DFT results

Compound	System	Method	Remark	Result
bare Ru(0001) slab	reaction TiCl4 → TiCl3* + Cl* at a full inhibitor layer of bis(dimethylamino)dimethylsilane (bound by SiMe2(NMe2)2 → SiC6H17N2* + ½ H2; 1.9 per nm²), less one molecule per cell,, cell footprint 1.57 nm², gas pressure set to 10 Pa	transition-state theory on optB88-vdW//r2SCAN+rVV10	not checked against measurements; with estimated vibrations	Arrhenius parameter Ea for the rate constant from the adsorbed state at 250 °C 0.20 eV; log10 k_fwd (k_fwd in s⁻¹, adsorbed reactant) at 250 °C 11.2; base-10 logarithm of the reverse rate coefficient in s⁻¹ at 250 °C 10.1; log10 of the site-normalised forward rate (s⁻¹) at 250 °C, reverse step neglected 4.2
gas-phase reaction Si(iBu)4 → SiH(iBu)3 + Me2C=CH2	-	ωB97M-V//PBE0-D3(BJ)	not checked against measurements	one-step enthalpic barrier at 298 K 331.7 kJ/mol; one-step Gibbs energy of the transition state relative to the reactants at 298 K and 1 bar 330 kJ/mol; one-step Gibbs energy of the transition state relative to the reactants at 500 K and 1 bar 327 kJ/mol; one-step Gibbs energy of the transition state relative to the reactants at 700 K and 1 bar 324 kJ/mol
bond scission of adsorbed CH2C(O)CH2O that gives CH2C(CH2)O* and O* on copper (111)	-	RPBE//rev-vdW-DF2	not checked against measurements	reaction energy with each species adsorbed separately 0.32 eV
bond scission of adsorbed NH2N that gives NHN* and H* on nickel (111)	-	harmonic transition-state theory on RPBE//rev-vdW-DF2	-	log10 of the forward rate constant in s⁻¹ at 200 °C 0.4; log10 of the forward rate constant in s⁻¹ at 300 °C 2.5; log10 of the forward rate constant in s⁻¹ at 400 °C 4.1; lg(k_rev/s⁻¹) at 300 °C, site-normalised, unit coverages 2.9